DFT results

| Formula | Symmetry | Case | Method | Result |
|---|---|---|---|---|
| silver antimony sulfide (AgSbS2) | P-1, No. 2 | Mn_Ag (2-fold site), 1/8 substitution | DFT (r2SCAN) | lattice parameter a 4.671 Å; unit cell dimension b 6.831 Å; c-axis length 13.21 Å; average distance from the dopant site to its 2 nearest neighbors 2.389 Å; change in average atomic volume 0.012 % |
| CsRb2Ag3Bi2 | R-3m | Zn substituting for Ag, 1 in 12 | DFT (r2SCAN) | lattice parameter a 6.523 Å; c-axis length 23.65 Å; average distance from the dopant site to its 2 nearest neighbors 2.654 Å; change in average atomic volume -0.011 % |
| BeHgS2 | P-4m2, No. 115 | Ag_Hg, 1/8 substitution | DFT (r2SCAN) | lattice parameter a 3.674 Å; c-axis length 5.711 Å; average distance from the dopant site to its 4 nearest neighbors 2.512 Å; change in average atomic volume -1.116 % |
| Nb3Al5 | P4/mmm, No. 123 | Ge_Al (next to 6 Al and 6 Nb), 1/20 substitution | DFT (r2SCAN) | lattice parameter a 3.960 Å; c-axis length 8.277 Å; average distance from the dopant site to its 12 nearest neighbors 2.849 Å; change in average atomic volume -0.157 % |